PBE gives TbRu2Ge2 [I4/mmm, no. 139] a volumetric mass density of 9.34 g/cm^3, an energy above the convex hull of competing phases of -70 meV/atom and a DOS at E_F of 0.54 per eV per atom.
r2SCAN gives La2Cr2As2O3 [I4/mmm] a magnetic moment per atom of 0.00 μB per atom.
r2SCAN gives ZnBe3ReN5 [Cc, no. 9] a volume of 9.3 Å³/atom.
r2SCAN+U predicts that Ba2Co2O5 [C2, no. 5] has a magnetic moment per atom of 0.00 μB per atom.